borophosphosilicate glass with three B and two P to 14 Si (modelled as Si28B6P4O75), reaction B-O + H2O → B-OH + H-O of one molecule with one B-O bond, at one 1.36 Å bond picked for a low product, with the attacked B bonded to 3 O, and the leaving O to 1 B and 1 Si at an angle of 149° to the bond; r2SCAN+rVV10 (remark: the glass is a bond-switching model); ZPE(pre-reaction complex) − ZPE(free molecule) − ZPE(empty glass) 0.09 eV; zero-point energy correction to the transition-state energy relative to the free gas and the empty glass 0.00 eV
organosilicate glass (SiCOH) with one methyl group to three Si (modelled as Si30C10O55H30), reaction Si-O + H2 → Si-H + H-O of one molecule with one Si-O bond, at one 1.62 Å bond picked for a low transition state, with the attacked Si bonded to 4 O, and the leaving O to 2 Si at an angle of 122° to the bond; r2SCAN+rVV10 (remark: the glass is a bond-switching model); ZPE(pre-reaction complex) − ZPE(free molecule) − ZPE(empty glass) 0.02 eV; zero-point energy correction to the transition-state energy relative to the free gas and the empty glass 0.11 eV; ZPE(products) − ZPE(free reactant molecule) − ZPE(empty glass) 0.25 eV
organosilicate glass (SiCOH) with one methyl group to each Si (modelled as Si22C22O33H66), reaction Si-CH3 + NH3 → Si-NH2 + CH4 of one molecule with one Si-CH3 bond, at one 1.84 Å bond picked for a low product, with the attacked Si bonded to 3 O and 1 C, and the leaving C to 3 H and 1 Si at angles of 110°, 112° and 112° to the bond; r2SCAN+rVV10 (remark: the glass is a bond-switching model); ZPE(pre-reaction complex) − ZPE(free molecule) − ZPE(empty glass) 0.07 eV; zero-point energy correction to the transition-state energy relative to the free gas and the empty glass -0.04 eV; zero-point vibrational energy correction to ΔE_rxn (from the separated molecule and glass, by-product taken out to the gas phase) 0.00 eV
silicon-rich hydrogenated amorphous silicon nitride (SiN:H) with 13% H (modelled as Si52N56H16), reaction Si-H + H2O → Si-OH + H2 of one molecule with one Si-H bond, at one 1.49 Å bond picked for a low transition state, with the attacked Si bonded to 1 H, 2 N and 1 Si, and the leaving H to 1 Si; r2SCAN+rVV10 (remark: the glass is a bond-switching model); ZPE(pre-reaction complex) − ZPE(free molecule) − ZPE(empty glass) 0.11 eV; zero-point energy correction to the transition-state energy relative to the free gas and the empty glass -0.01 eV; zero-point vibrational energy correction to ΔE_rxn (from the separated molecule and glass, by-product taken out to the gas phase) -0.14 eV
Si4O5N2 glass, reaction Si-O + H2O → Si-OH + H-O of one molecule with one Si-O bond, at one 1.67 Å bond picked for a low product, with the attacked Si bonded to 3 O and 1 N, and the leaving O to 2 Si at an angle of 91° to the bond; r2SCAN+rVV10 (remark: a learned potential made the glass); ZPE(pre-reaction complex) − ZPE(free molecule) − ZPE(empty glass) 0.10 eV; ZPE(products) − ZPE(free reactant molecule) − ZPE(empty glass) 0.12 eV
organosilicate glass (SiCOH) with CH2 as a quarter of its bridges (modelled as Si32C16O48H32), reaction Si-C + NH3 → Si-NH2 + H-C of one molecule with one Si-C bond, at one 1.86 Å bond picked for a low transition state, with the attacked Si bonded to 2 O and 2 C, and the leaving C to 2 H and 2 Si at angles of 105°, 106° and 126° to the bond; r2SCAN+rVV10 (remark: the glass is a bond-switching model); ZPE(pre-reaction complex) − ZPE(free molecule) − ZPE(empty glass) 0.03 eV; zero-point energy correction to the transition-state energy relative to the free gas and the empty glass 0.02 eV; ZPE(products) − ZPE(free reactant molecule) − ZPE(empty glass) 0.09 eV
amorphous SiO2 with one OH group to six Si (modelled as Si36O75H6), reaction Si-O + HCl → Si-Cl + H-O of one molecule with one Si-O bond, at one 1.64 Å bond picked as typical, with the attacked Si bonded to 4 O, and the leaving O to 2 Si at an angle of 132° to the bond; r2SCAN+rVV10 (remark: the glass is a bond-switching model; includes a lasting rearrangement of the glass); ZPE(pre-reaction complex) − ZPE(free molecule) − ZPE(empty glass) 0.04 eV; ZPE(products) − ZPE(free reactant molecule) − ZPE(empty glass) 0.14 eV
Si42C10O64 model of amorphous silicon oxycarbide containing 9 at.% carbon and no hydrogen, reaction Si-C + HF → Si-F + H-C of one molecule with one Si-C bond, at one 1.98 Å bond picked for a low product, with the attacked Si bonded to 3 O and 1 C, and the leaving C to 4 Si at angles of 108°, 108° and 120° to the bond; r2SCAN+rVV10 (remark: the glass is a bond-switching model); ZPE(pre-reaction complex) − ZPE(free molecule) − ZPE(empty glass) 0.08 eV; zero-point energy correction to the transition-state energy relative to the free gas and the empty glass 0.01 eV; ZPE(products) − ZPE(free reactant molecule) − ZPE(empty glass) 0.14 eV
porous OSG (SiCOH) network of composition Si27C18O45H54 with three Si atoms for every two methyl groups, reaction Si-CH3 + H2 → Si-H + CH4 of one molecule with one Si-CH3 bond, at one 1.83 Å bond picked as typical, with the attacked Si bonded to 3 O and 1 C, and the leaving C to 3 H and 1 Si at angles of 110°, 110° and 112° to the bond; r2SCAN+rVV10 (remark: the glass is a bond-switching model); ZPE(pre-reaction complex) − ZPE(free molecule) − ZPE(empty glass) 0.03 eV; zero-point vibrational energy correction to ΔE_rxn (from the separated molecule and glass, by-product taken out to the gas phase) 0.19 eV
Si36N22C28H54 model of a-SiCN:H at 39 at% H, reaction Si-N + HF → Si-F + H-N of one molecule with one Si-N bond, at one 1.76 Å bond picked for a low transition state, with the attacked Si bonded to 1 H, 1 N and 2 C, and the leaving N to 3 Si at angles of 106° and 117° to the bond; r2SCAN+rVV10 (remark: the glass is a bond-switching model); ZPE(pre-reaction complex) − ZPE(free molecule) − ZPE(empty glass) 0.06 eV; ZPE(products) − ZPE(free reactant molecule) − ZPE(empty glass) 0.11 eV
InGaZnO4 glass, reaction Ga-O + H2 → Ga-H + H-O of one molecule with one Ga-O bond, at one 2.13 Å bond picked for a low transition state, with the attacked Ga bonded to 5 O, and the leaving O to 2 Zn, 1 In and 1 Ga at angles of 93°, 121° and 129° to the bond; r2SCAN+rVV10 (remark: a learned potential made the glass); ZPE(pre-reaction complex) − ZPE(free molecule) − ZPE(empty glass) 0.16 eV
HfAl2O5 glass, reaction Al-O + H2O → Al-OH + H-O of one molecule with one Al-O bond, at one 1.73 Å bond picked for a low transition state and for a low product, with the attacked Al bonded to 4 O, and the leaving O to 3 Al at angles of 116° and 125° to the bond; r2SCAN+rVV10 (remark: a learned potential made the glass); ZPE(pre-reaction complex) − ZPE(free molecule) − ZPE(empty glass) 0.09 eV
phosphorus-doped oxide (PSG) with 1 P per 8 Si (Si32P4O74 cell), reaction P-O + NH3 → P-NH2 + H-O of one molecule with one P-O bond, at one 1.56 Å bond picked as typical, with the attacked P bonded to 4 O, and the leaving O to 1 P and 1 Si at an angle of 143° to the bond; r2SCAN+rVV10 (remark: the glass is a bond-switching model; other bonds change too); ZPE(pre-reaction complex) − ZPE(free molecule) − ZPE(empty glass) 0.15 eV
Ta2O5 glass, reaction Ta-O + H2 → Ta-H + H-O of one molecule with one Ta-O bond, at one 1.92 Å bond picked for a low transition state, with the attacked Ta bonded to 5 O, and the leaving O to 2 Ta at an angle of 132° to the bond; r2SCAN+rVV10 (remark: a learned potential made the glass); ZPE(pre-reaction complex) − ZPE(free molecule) − ZPE(empty glass) 0.18 eV
hydrogenated amorphous silicon carbide (SiC:H) with 42% H (modelled as Si40C44H60), reaction Si-Si + H2 → Si-H + H-Si of one molecule with one Si-Si bond, at one 2.4 Å bond picked for a low transition state, with the attacked Si bonded to 3 C and 1 Si, and the leaving Si to 3 C and 1 Si at angles of 96°, 101° and 118° to the bond; r2SCAN+rVV10 (remark: the glass is a bond-switching model); ZPE(pre-reaction complex) − ZPE(free molecule) − ZPE(empty glass) 0.04 eV; ZPE(products) − ZPE(free reactant molecule) − ZPE(empty glass) 0.23 eV
Hf2Si2O5N2 glass, reaction Si-O + H2O → Si-OH + H-O of one molecule with one Si-O bond, at one 1.59 Å bond picked as typical, with the attacked Si bonded to 4 O, and the leaving O to 1 Si and 1 Hf at an angle of 129° to the bond; r2SCAN+rVV10 (remark: a learned potential made the glass; other bonds change too); ZPE(pre-reaction complex) − ZPE(free molecule) − ZPE(empty glass) 0.11 eV
Ta3N5 glass, reaction Ta-N + H2O → Ta-OH + H-N of one molecule with one Ta-N bond, at one 2.06 Å bond picked for a low transition state, with the attacked Ta bonded to 6 N, and the leaving N to 3 Ta at angles of 103° and 119° to the bond; r2SCAN+rVV10 (remark: a learned potential made the glass; other bonds change too); ZPE(pre-reaction complex) − ZPE(free molecule) − ZPE(empty glass) 0.10 eV
HfSiO4 glass, reaction Si-O + H2O → Si-OH + H-O of one molecule with one Si-O bond, at one 1.68 Å bond picked for a low product, with the attacked Si bonded to 4 O, and the leaving O to 2 Si at an angle of 130° to the bond; r2SCAN+rVV10 (remark: a learned potential made the glass; other bonds change too); ZPE(pre-reaction complex) − ZPE(free molecule) − ZPE(empty glass) 0.12 eV; zero-point energy correction to the transition-state energy relative to the free gas and the empty glass 0.00 eV; ZPE(products) − ZPE(free reactant molecule) − ZPE(empty glass) 0.13 eV
amorphous TiO2, reaction Ti-O + NH3 → Ti-NH2 + H-O of one molecule with one Ti-O bond, at one 1.82 Å bond picked as typical, with the attacked Ti bonded to 5 O, and the leaving O to 2 Ti at an angle of 146° to the bond; r2SCAN+rVV10 (remark: a learned potential made the glass; other bonds change too); ZPE(pre-reaction complex) − ZPE(free molecule) − ZPE(empty glass) 0.19 eV
a-Si:H with 10 at.% H (H12Si108 model), reaction Si-Si + NH3 → Si-NH2 + H-Si of one molecule with one Si-Si bond, at one 2.33 Å bond picked as typical, with the attacked Si bonded to 4 Si, and the leaving Si to 4 Si at angles of 98°, 99° and 102° to the bond; r2SCAN+rVV10 (remark: a learned potential made the glass; some cells of the glass have a lower form); ZPE(pre-reaction complex) − ZPE(free molecule) − ZPE(empty glass) 0.07 eV